With GGA-PBEsol, we obtain for a freestanding sheet of manganese(II) iodide (-2% uniaxial strain along the shortest lattice vector) an ionization potential of 5.2 eV.
With GGA-PBE, we obtain for a freestanding sheet of WMoS<sub>2</sub>Se<sub>2</sub> (in-plane ε<sub>xx</sub> = ε<sub>yy</sub> = +2.25%) an ionization potential of 5.3 eV.
Calculations on a sheet of BiSbSTe2 with GGA-PBEsol (remark: doubtful) yield an ionization potential of 5.2 eV.
Calculations on a freestanding sheet of BiSbTe<sub>3</sub> with GGA-PBE yield an ionization potential of 5.1 eV.